DFT results

Within rev-vdW-DF2, rhombohedral C4Cl3CoO4Pb [#146] is found to have a m_e* of 2.13 m0. Within LDA, monoclinic K2Se5 [#12] is found to have a m_e* of 0.45 m0. monoclinic MgAgAlSe3 [#8] was studied in LDA, where its m_e* equals 0.14 m0. cubic RbNaMnH6 [#216] (constrained to the KNaMnH6 lattice) was studied in WC, where its m_e* equals 2.10 m0. Within r2SCAN+rVV10, trigonal Sn2TiSSe5 [#156] (remark: doubtful) is found to have a m_e* of 0.39 m0. LaBi2O4Cl [P4/mmm] (+1% biaxial strain in the (001) plane) was studied in HSE06, where its m_e* equals 0.30 m0. triclinic C5H3BrN2Te2 [#1] (at p = 4 GPa) was studied in rVV10, where its m_e* equals 0.21 m0. Within PBEsol+D3, monoclinic C6H18Cl4P2Si [#14] (at p = 1 GPa) (remark: doubtful) is found to have a m_e* of 1.96 m0. monoclinic RuO4 [#15] (at p = 3 GPa) was studied in HSE06+D3, where its m_e* equals 2.24 m0. Within rev-vdW-DF2, ScSeCl [Pmmn] (remark: doubtful) is found to have a m_e* of 1.68 m0. Within PBEsol, CsScH2P2O8 [P21/c] (+4.5% uniaxial strain along [100], other dimensions held) (remark: doubtful: two programs disagree under PBEsol) is found to have a m_e* of 3.25 m0. Within PBEsol, monoclinic Mg2SnCdSe4 [#12] (ε_biax = -1.5% in the (010) plane) (remark: doubtful: the gap is so narrow that the bands may be inverted) is found to have a m_e* of 0.25 m0.